Computed values

Calculations on hexagonal Hf<sub>6</sub>CoSn<sub>2</sub> (P-62m, No. 189) with r2SCAN yield a formation energy of -0.38 eV per atom.
With r2SCAN, we obtain for trigonal Rb<sub>3</sub>AgZn<sub>2</sub>F<sub>9</sub> (P-3m1, No. 164) a formation energy of -2.55 eV per atom.